Computed values

tetragonal Pt₄NiAg (P4/mmm), (110) surface plane, 7.8 Å thick film by DFT (LDA) => density of states within about 0.2 eV of the Fermi energy 1.478 states/eV per atom, spin polarisation of the electronic states near the Fermi level -22.16 %, maximum site-projected spin moment 0.680 Bohr magnetons
tetragonal CrNi₅ (P4/mmm), (101) surface plane, 9.5 Å thick film by DFT-PBEsol => density of states within about 0.2 eV of the Fermi energy 1.613 states/eV per atom, maximum site-projected spin moment 0.717 Bohr magnetons